Li2TcI6 (#148) | HSE06 hybrid DFT | calculated monolayer band gap: 1.98 eV
Ce2OSBr2 (#26) | HSE06 hybrid DFT | calculated monolayer band gap: 2.57 eV
Ca4MgN (Cmcm) | r2SCAN+rVV10 | calculated monolayer band gap: 0.00 eV
WMoSe4 (Cmm2) | HSE06 hybrid DFT | calculated monolayer band gap: 1.94 eV
Ta2MoSeS5 (#8) | r2SCAN+rVV10 | calculated monolayer band gap: 0.00 eV
Li3(TeO3)(OH) (#11) | HSE06 hybrid DFT | calculated monolayer band gap: 5.30 eV
GdHIF (#166) | r2SCAN+rVV10 | calculated monolayer band gap: 2.76 eV | calculated monolayer band gap with spin-orbit coupling: 2.30 eV
Ni2PtS6 (C2/m) | HSE06 hybrid DFT | calculated monolayer band gap: 1.40 eV
Tl2PbS2 (P-3m1) | HSE06 hybrid DFT | calculated monolayer band gap: 1.39 eV
UIClF (#160) | r2SCAN+rVV10 | calculated monolayer band gap: 1.42 eV | calculated smallest direct gap of the isolated layer: 1.42 eV | calculated monolayer band gap with spin-orbit coupling: 1.30 eV
RaPbF4 (P4/nmm) | HSE06 hybrid DFT | calculated monolayer band gap: 5.37 eV
C32H22Cd2N6O14 (#2) | HSE06 hybrid DFT | calculated monolayer band gap: 4.10 eV